Simulation summary

1. C12H10CdN2O8 (P2/c), N vacancy: HSE06 transition level ε(0/1+) measured from the VBM 1.81 eV, transition level ε(0/1+) measured down from the CBM 1.72 eV, transition level ε(1-/0) measured from the VBM 3.11 eV, transition level ε(1-/0) measured down from the CBM 0.42 eV
2. Sr2Bi2O7 (Imma), antisite Bi on the Sr sublattice (Bi_Sr), site 4a at 0 0 0: HSE06 (remark: further charges may be stable) transition level ε(1+/2+) measured from the VBM 0.68 eV, transition level ε(1+/2+) measured down from the CBM 0.99 eV, transition level ε(0/1+) measured from the VBM 1.66 eV, transition level ε(0/1+) measured down from the CBM 0.01 eV
3. pyrite-type MgSe2, Se monovacancy (V_Se): HSE06 (remark: further charges may be stable) transition level ε(2-/0) measured from the VBM 2.13 eV, transition level ε(2-/0) measured down from the CBM 0.51 eV
4. KCdSb (P4/nmm), substitutional Tm on the Cd site (Tm_Cd): HSE06 (remark: further charges may be stable; 4f levels left out) transition level ε(0/1+) measured from the VBM 0.36 eV, transition level ε(0/1+) measured down from the CBM 0.01 eV
5. SnSiSe3 (P2_1/c), hole trapped by its own lattice distortion: r2SCAN+rVV10 (remark: no self-trapped carrier was found) self-trapping energy 0.00 eV
6. B-Ta2O5, substitutional Mo on the Ta site (Mo_Ta): r2SCAN with HSE06 band edges PL band width W(300 K) for hole capture by the 0 state 0.68 eV
7. GaAl7O12 (R-3), substitutional Dy on the Ga site (Dy_Ga), in the growth that favours it most: r2SCAN with HSE06 band edges defect formation energy E^f for a mid-gap Fermi level 2.66 eV
8. CdZn4O5 (I-4m2), F on O's site, site 4f at 0 0.5 0.06, in the growth that favours it most: r2SCAN with HSE06 band edges defect formation energy E^f for a mid-gap Fermi level -0.62 eV
9. Ca8Sb5Te (I-4), (110) surface, ending in Te over Ca and, on the other side, ending in Ca over Sb, 2 Ca, Sb, Ca and Sb: r2SCAN+rVV10 mean surface energy γ 0.80 J/m2, mean direction-averaged surface stress (tensile positive) 0.0 N/m
10. PbTi2O5 (Pmmn), (010) facet, O-terminated, with Ti, O and PbO beneath: r2SCAN γ_surf 0.93 J/m2
11. Sb4Se3S3 (P2_1/m), S monovacancy (V_S), site 2e at 0.06 0.25 0.88: r2SCAN+rVV10 with HSE06 band edges (remark: further charges may be stable) transition level ε(2-/2+) measured from the VBM 1.08 eV, transition level ε(2-/2+) measured down from the CBM 0.45 eV
12. Sc2Se3 (C2/m), Sc monovacancy (V_Sc), site 2d at 0 0.5 0.5: r2SCAN with HSE06 band edges transition level ε(1-/1+) measured from the VBM 0.19 eV, transition level ε(1-/1+) measured down from the CBM 1.21 eV, transition level ε(3-/1-) measured from the VBM 0.27 eV, transition level ε(3-/1-) measured down from the CBM 1.13 eV
13. GdPSeS3 (P2_1/m): r2SCAN+rVV10 formation energy relative to the convex hull 11 meV atom⁻¹, cohesive energy per atom 4.45 eV/atom, mass density 4.19 g/cm^3
14. Ca2BiVO6 (Cmc2_1), Bi monovacancy (v_Bi): r2SCAN with HSE06 band edges transition level ε(1+/2+) measured from the VBM 0.39 eV, transition level ε(1+/2+) measured down from the CBM 3.82 eV, transition level ε(0/1+) measured from the VBM 1.01 eV, transition level ε(0/1+) measured down from the CBM 3.20 eV, transition level ε(3-/2-) measured from the VBM 2.30 eV, transition level ε(3-/2-) measured down from the CBM 1.90 eV
15. HgCd3Te4 (I-42m), interstitial Te (Te_i), in the growth that favours it most: r2SCAN+rVV10 with HSE06 band edges defect formation energy E^f for a mid-gap Fermi level 1.62 eV
16. BaAl4O7 (Pmn2_1), substitutional K on the Ba site (K_Ba), in the growth that favours it most: r2SCAN with HSE06 band edges (remark: further charges may be stable) formation energy (charge 0, Fermi level at VBM) 1.56 eV, formation energy (charge -1, Fermi level at VBM) 3.27 eV